Calculated properties

[harmonic transition-state theory on r²SCAN+rVV10//rev-vdW-DF2] reaction TiCpCl3* → TiCl3* + (Cp)* on Si-terminated C54-TiSi2(111) precovered with 17.6 Ti per nm², supercell area of 1.36 nm² (remark: the same calculation in rev-vdW-DF2 missed its lab check on clean surfaces' barriers; may include the slab's own magnetism; DFT didn't follow the whole path; may be too fast, as any rise to the separated fragments isn't counted): log10 of the fraction of gas-phase collisions with the surface that lead to reaction at 300 °C = 0.0
[harmonic transition-state theory on RPBE//rev-vdW-DF2] surface reaction SiH₃Cl(a) → SiH₃(a) + Cl(a) on the Si termination of tetragonal MoSi₂(112) in the presence of 8.1 preadsorbed Cl atoms per nm², supercell area of 1.24 nm² (remark: the layer has a lower arrangement that the search missed; the surface itself rearranges; may include a further rebuilding of the surface): log10 of the reactive sticking coefficient at 300 °C, neglecting site blocking by the layer = -34.9
[harmonic transition-state theory on RPBE//rev-vdW-DF2] CH₃OH(ads) → CH₃O(ads) + H(ads) on Rh(211) with 1.7 nm⁻² of preadsorbed hexafluoroacetylacetonate, 1.78 nm² cell, hfac: hexafluoroacetylacetonate (remark: the layer has a lower arrangement that the search missed; the search may have missed a lower arrangement of the layer; any barrier to entering the layer is left out): log10 of the reactive sticking coefficient at 300 °C, neglecting site blocking by the layer = -7.2
[harmonic transition-state theory on rev-vdW-DF2] the reaction Ru(C6H6)(chd)* → Ru(cyclo[CCHCHCHCHCH])(chd)* + H* on Ru(0001) precovered with 7.5 CO per nm², 1.59 nm² cell, chd: 1,3-cyclohexadiene (remark: this method missed its lab check on clean surfaces' barriers; any barrier to entering the layer is left out): log10 of the reactive sticking coefficient at 300 °C, neglecting site blocking by the layer = 0.0
[harmonic transition-state theory on rev-vdW-DF2] the reaction Si2Cl6* → 2 SiCl3* on Ni/Si-terminated NiSi(111) precovered with 7.8 Ni per nm², 1.16 nm² cell (remark: this method missed its lab check on clean surfaces' barriers; the path may rise further; only an estimate, as no saddle converged; may be too fast, as any rise to the separated fragments isn't counted): log10 of the fraction of gas-phase collisions with the surface that lead to reaction at 300 °C = 0.0
[harmonic transition-state theory on rev-vdW-DF2] the reaction Si2H6* → SiH3SiH2* + H* on Si-terminated Mo3Si(110) precovered with 3.0 CO per nm², 1.35 nm² cell (remark: this method missed its lab check on clean surfaces' barriers; the saddle has no imaginary mode on a rigid slab): log10 of the reactive sticking coefficient at 300 °C, neglecting site blocking by the layer = 0.0
[harmonic transition-state theory on r²SCAN+rVV10//rev-vdW-DF2] the reaction (CH3)2NNH2* → N(CH3)2* + NH2* on Ir(111) precovered with 1.9 (Cp) per nm², 1.61 nm² cell (remark: the same calculation in rev-vdW-DF2 missed its lab check on clean surfaces' barriers; the layer has a lower arrangement that the search missed; any barrier to entering the layer is left out; may be too fast, as any rise to the separated fragments isn't counted): log10 of the reactive sticking coefficient at 300 °C, neglecting site blocking by the layer = 0.0
[harmonic transition-state theory on r²SCAN+rVV10//rev-vdW-DF2] reaction CoCp(CO)2* → CoCp(CO)* + CO* on Co/Si-terminated CoSi(100) precovered with 20.5 Co per nm², supercell area of 1.56 nm² (remark: the same calculation in rev-vdW-DF2 missed its lab check on clean surfaces' barriers; the energy of spin polarization is rev-vdW-DF2's; no saddle was found on the path; the slab's lower magnetic state isn't used; may be too fast, as any rise to the separated fragments isn't counted): log10 of the fraction of gas-phase collisions with the surface that lead to reaction at 300 °C = 0.0
[harmonic transition-state theory on rev-vdW-DF2] fragmentation of surface-bound SiH₃CH₃ into CH₃ and SiH₃ adsorbates on Si-terminated CoSi₂(111) after preadsorption of 5.4 × 10¹⁴ Co atoms/cm², supercell area of 1.12 nm² (remark: this method missed its lab check on clean surfaces' barriers; only an estimate, as no saddle converged): log10 of the fraction of gas-phase collisions with the surface that lead to reaction at 300 °C = 0.0
[harmonic transition-state theory on optB88-vdW//rev-vdW-DF2] the reaction Cu(P(CH3)3)(Cp)* → Cu(Cp)* + P(CH3)3* on Al-terminated θ-CuAl2(001) precovered with 2.7 CH3CH(CH2)CH3 per nm², 1.83 nm² cell (remark: the same calculation in rev-vdW-DF2 missed its lab check on clean surfaces' barriers; the surface itself rearranges; the layer rearranges into a higher form than its reference, and a lower one may exist; the search may have missed a lower arrangement of the layer; may be too fast, as any rise to the separated fragments isn't counted): log10 of the reactive sticking coefficient at 300 °C, neglecting site blocking by the layer = 0.0
[harmonic transition-state theory on optB88-vdW//rev-vdW-DF2] reaction ScCp2Cl* → Sc(cyclo[CCHCHCHCH])CpCl* + H* on Al/Sc-terminated Al3Sc(111) precovered with 10.3 H per nm², supercell area of 2.03 nm² (remark: the same calculation in rev-vdW-DF2 missed its lab check on clean surfaces' barriers; any barrier to entering the layer is left out; may be too fast, as any rise to the separated fragments isn't counted): log10 of the reactive sticking coefficient at 300 °C, neglecting site blocking by the layer = -3.8
[harmonic transition-state theory on optB88-vdW//rev-vdW-DF2] the reaction SiH2I2* → SiHI2* + H* on Si-terminated TaSi2(10-12) precovered with 7.9 CH3 per nm², 1.53 nm² cell (remark: the same calculation in rev-vdW-DF2 missed its lab check on clean surfaces' barriers; the layer has a lower arrangement that the search missed; the surface itself rearranges; the saddle is mainly another motion than the bond's breaking): log10 of the reactive sticking coefficient at 300 °C, neglecting site blocking by the layer = -5.6